Simulation summary

- [Zn(C3H4N2)3(H2O)3]²⁺(aq), octahedral, singlet, ligand bound by 3 ring N, protonated at ring N ×3; ligand, in any protonation state: imidazole: ωB97M-V/SMD//B3LYP-D4 with no outer waters IAO-derived charge on the zinc atom 1.54 e, mean intrinsic atomic orbital charge per imidazole ligand 0.10 e, average IAO charge per water ligand 0.06 e, highest IAO charge on any H atom 0.425 e